compound & symmetry & case & theory & remark & result & measured \\
\hline
LiNbO3-type magnesium titanium trioxide & R3c & Au$_{Ti}$, 1 of 8 replaced & PBEsol & - & net spin magnetisation per cell 1 Bohr magnetons; highest spin moment of any atom 0.359 Bohr magnetons & - \\
MoPd$_3$Rh$_5$ & Imm2 & - & r2SCAN & - & average bond length from Rh to its 12 closest atoms 2.721 Å & - \\
Pt3SeS5 & Cm & - & r2SCAN+rVV10 & - & calculated smallest direct gap 1.001 eV & - \\
La$_2$IrPd (010) & Amm2 & 5.9 Å thick film & PBEsol & - & near-Fermi-level density of states (DOS, window half-width ≈ 0.2 eV) 0.657 states/eV per atom & - \\
YAg$_2$Al (110) & Fm$\bar{3}$m & 9.5 Å thick film & HISS & - & calculated energy gap 0.00 eV & - \\
MgMn2P2O8F2 & P-1 & neutral Mn vacancy (site 1 of 2), 30-atom cell & LDA & - & net spin magnetisation per cell 3 Bohr magnetons; highest spin moment of any atom 2.868 Bohr magnetons & - \\
PbS (lead monosulfide) & P2$_1$/m & (010)-oriented surface, 8.0 Å thick film & HSE06 & - & IP 5.11 eV & PbS (Fm-3m): ionisation energy = 5 eV (photoemission threshold) \\
CoNi$_3$Cu$_2$ (0001) & P$\bar{3}$m1 & 18.2 Å thick film & r2SCAN & - & WF 5.18 eV & - \\
Sn$_2$In$_3$AuS$_8$ & R3m & V$_{In}^{0}$, supercell size: 28 atoms, reference: pure elements & r2SCAN & - & formation energy E$_f$ 2.29 eV & - \\
Ca$_2$Nb$_2$O$_7$ (calcium pyroniobate) & Fd$\bar{3}$m & Si$_{O}$ (next to 4 Ca), 1 of 28 replaced & PBEsol & doubtful: the moment doesn't fit the electron count, so bands are partly filled on this k-mesh & net spin magnetisation per cell 2.223 Bohr magnetons; highest spin moment of any atom 0.883 Bohr magnetons & - \\
Sb4Se4TeS & C2/m & - & r2SCAN0 & - & calculated energy gap 0.88 eV & - \\
L12 uranium trialuminide & - & Si$_{Al}$, 1 of 24 replaced & LDA & not the ground state & near-Fermi-level density of states (DOS, window half-width ≈ 0.4 eV) 1.598 states/eV per atom; spin polarization near E$_F$ 33.59 %; highest spin moment of any atom 1.487 Bohr magnetons & - \\
La$_4$Bi$_2$AsN$_2$ & C2/m & - & PBEsol & - & formation energy from the elements -1.19 eV/atom & - \\
MgScGa & P31m & Sn$_{Ga}$ (next to 6 Mg and 3 Sc), 1 of 9 replaced & LDA & - & near-Fermi-level density of states (DOS, window half-width ≈ 0.4 eV) 0.599 states/eV per atom & - \\
Mo12PtGe3 & Pmmm & Ga substituting for Ge (site 2 of 2), 1 in 6 & r2SCAN & - & substitution energy -0.12 eV & - \\
Y$_2$Ga$_6$As$_7$N & Amm2 & - & PBEsol & - & near-Fermi-level density of states (DOS, window half-width ≈ 0.4 eV) 0.216 states/eV per atom & - \\
Cu2SiSSe2 & Cmc21 & (100) surface, 11.4 Å film & HSE06 & - & γ$_{surf}$ 0.10 J/m2 & - \\
WHfTiS6 & P312 & - & PET-OMat-S (machine-learned potential) & - & formation energy from the elements -0.94 eV/atom & - \\
Heusler ZrCo$_2$Al (110) & - & 8.5 Å thick film & PBEsol & - & γ$_{surf}$ 2.10 J/m2 & - \\
Ti$_5$VN$_3$ & Cmmm & Fe$_{V}$, 1 of 4 replaced & r2SCAN & doubtful: the cells may be in different spin or electronic states, so their differences needn't come from the stated change & near-Fermi-level density of states (DOS, window half-width ≈ 0.4 eV) 0.485 states/eV per atom; net spin magnetisation per cell 4.852 Bohr magnetons & - \\
Sr$_4$MoWO$_8$ & Cmmm & - & MS2 & doubtful: it includes the strain energy of another functional's geometry & energy of mixing ΔE$_{mix}$ (reference states: Sr$_2$MoO$_4$ and Sr$_2$WO$_4$, both in space group I4/mmm) -28.55 meV/atom & - \\
Pt2Al3 & P-3m1 & In substituting for Al (6-fold site), 1 in 27 & PBEsol & - & near-Fermi-level density of states (DOS, window half-width ≈ 0.4 eV) 0.199 states/eV per atom & - \\
HfZr$_2$NbZn$_8$ & Cm & V$_{Zn}^{0}$ (site 3 of 4), simulation box of 36 atoms & r2SCAN & - & average nearest-neighbor outward relaxation at the defect site -0.067 Å; largest host-atom relaxation distance 0.105 Å & - \\
PdBiS & P2$_1$3 & Cl$_{S}$, 1 of 8 replaced & r2SCAN & - & a 6.375 Å; average of the 4 shortest interatomic distances from the doping site 2.709 Å; relative change in mean atomic volume 1.292 % & - \\